According to HSE06, CrHfVO6 (P42nm) has a computed band gap E$_{g}$ of 2.0 eV. At the r2SCAN+U level, MnIn$_{2}$F$_{6}$ (P$\bar{1}$) shows a m$_{e}$* at 13° from c of 0.52 m_e, an effective electron mass at 26° to the b* axis of 1.2 m_e and an effective electron mass at 31° to the a* axis of 2.1 m_e.